Compound & System & Theory & Remark & Result \\
\hline
CoCp2 adsorbed on bare α-quartz SiO2(0001), closed by siloxane bridges & associative (non-dissociative) adsorption at 0.70 nm⁻² & ωB97M-V//r²SCAN+rVV10 & not checked against measurements & adsorption energy E$_{ads}$ (negative = exothermic) -0.50 eV \\
hexafluorobutadiene adsorbed on bare β-Ga2O3(010) & associative (non-dissociative) adsorption at 0.73 nm⁻² & RPBE-D3//r²SCAN+rVV10 & not checked against measurements; the surface is metastable, as it has a lower form; at best metastable, as a reacted form is lower in r2SCAN+rVV10; a bond of the surface opens & adsorption energy E$_{ads}$ (negative = exothermic) -1.66 eV \\
atomic Br adsorbed on Si0.5Ge0.5(100)-(2×1), with one H on each dimer atom & coverage of 0.82 nm⁻² & RPBE-D3//r²SCAN+rVV10 & not checked against measurements; one random arrangement of the alloy; a bond of the surface opens & adsorption energy E$_{ads}$ (negative = exothermic) -1.66 eV; adsorption energy relative to ½ Br$_{2}$ -0.54 eV \\
ClF$_{3}$ on fluorinated α-Al$_{2}$O$_{3}$(0001) with 15.3 bridging F/nm² & associative (non-dissociative) adsorption at 0.73 nm⁻² & r²SCAN+rVV10 & not checked against measurements & adsorption energy E$_{ads}$ (negative = exothermic) -0.29 eV \\
SiMe2(NMe2)2 adsorbed on fluorinated monoclinic HfO2(-111), with 18.3 F per nm² & associative (non-dissociative) adsorption at 0.76 nm⁻² & HSE06-D3//r²SCAN+rVV10 & not checked against measurements; the surface is metastable, as it has a lower form; a bond of the surface opens & adsorption energy E$_{ads}$ (negative = exothermic) -2.05 eV \\
InMe3 adsorbed on hydroxylated monoclinic ZrO2(-111), with 4.5 bridging OH per nm² & coverage 0.75 per nm², intact & RPA+rSE@PBEsol//r²SCAN+rVV10 & not checked against measurements; a bond of the surface opens & adsorption energy E$_{ads}$ (negative = exothermic) -1.28 eV \\
EtOH adsorbed on Mo(110), with half a layer of O in threefold hollows (2×1) & coverage 0.89 per nm², intact & r²SCAN+rVV10 & not checked against measurements & adsorption energy E$_{ads}$ (negative = exothermic) -1.12 eV \\
NH$_{3}$ on Si(111) terminated by one CH$_{3}$ group per surface Si atom & associative (non-dissociative) adsorption at 0.87 nm⁻² & rev-vdW-DF2//r²SCAN+rVV10 & not checked against measurements & adsorption energy E$_{ads}$ (negative = exothermic) -0.12 eV \\
PH$_{3}$ on the 2×1 reconstructed Ge(100) surface terminated by one Cl per dimer atom & associative (non-dissociative) adsorption at 0.78 nm⁻² & RPBE-D3//r²SCAN+rVV10 & not checked against measurements & adsorption energy E$_{ads}$ (negative = exothermic) -0.15 eV \\
Al(C$_{2}$H$_{5}$)$_{3}$ on C$_{2}$H$_{5}$-covered, Al-terminated RuAl(100) (C$_{2}$H$_{5}$ coverage 4.7 nm⁻²) & 1.07 nm² surface supercell & r²SCAN+rVV10//rev-vdW-DF2 & the same calculation in rev-vdW-DF2 missed its lab check on clean surfaces & E$_{ads}$ (negative if bound) -0.74 eV \\
MoO$_{2}$Cl$_{2}$ adsorbed at the bare TiN(111) surface terminated by Ti atoms & associative (non-dissociative) adsorption at 1.08 nm⁻² & r²SCAN+rVV10 & this method missed its lab check; partly dissociated, with a bond stretched by over 18%; the slab's magnetism is unchecked; the slab's magnetism is probably much exaggerated; at best metastable, as a reacted form is lower in r2SCAN+rVV10 & adsorption energy E$_{ads}$ (negative = exothermic) -7.99 eV \\
SiH$_{4}$ adsorbate on (2×1)-reconstructed diamond(100) terminated by one H per surface dimer atom & associative (non-dissociative) adsorption at 0.99 nm⁻² & HSE06-D3//r²SCAN+rVV10 & not checked against measurements & adsorption energy E$_{ads}$ (negative = exothermic) -0.21 eV \\
NH$_{3}$ adsorbed on the Ni (111) facet & - & RPBE//rev-vdW-DF2 & the same calculation in rev-vdW-DF2 missed its lab check & E$_{ads}$ (negative if bound) -0.47 eV \\
SiMe3(NMe2) adsorbed on Ru(0001), with a full layer of H in fcc hollows & associative (non-dissociative) adsorption at 0.99 nm⁻² & vdW-DF2 & not checked against measurements & adsorption energy E$_{ads}$ (negative = exothermic) -0.58 eV \\
ZrCp(NMe2)3 adsorbed on 4H-SiC(0001), with one OH on each top Si atom & associative (non-dissociative) adsorption at 1.02 nm⁻² & ωB97M-V//r²SCAN+rVV10 & not checked against measurements; an idealized termination & adsorption energy E$_{ads}$ (negative = exothermic) -0.94 eV \\
DMATMS/Pd(111) adsorption system with a bare substrate surface & associative (non-dissociative) adsorption at 0.95 nm⁻² & rev-vdW-DF2 & the same calculation in r2SCAN+rVV10 missed its lab check & adsorption energy E$_{ads}$ (negative = exothermic) -1.21 eV \\